* monoclinic Y5P4Se (C2/m): r2SCAN resistivity × MFP, worst axis 36.7 ×10⁻¹⁶ Ω m²
* monoclinic C2H10ClN2O2P (P21): r2SCAN+rVV10 b-axis hole effective mass 1.5 m₀, hole effective mass m_h* at 8° from [100] 43 m₀
* orthorhombic EuLiPSe4 (Ama2): r2SCAN+rVV10 Bader volume averaged over Li sites 4.0 Å^3, Bader volume averaged over Eu sites 21.5 Å^3, Bader volume averaged over P sites 14.6 Å^3, Bader volume averaged over Se sites 33.8 Å^3
* La2ScPd4Sb3 (P-4m2): r2SCAN lightness (L*) 72, a* value 3, CIELAB b* -1, CIELAB chroma C* 3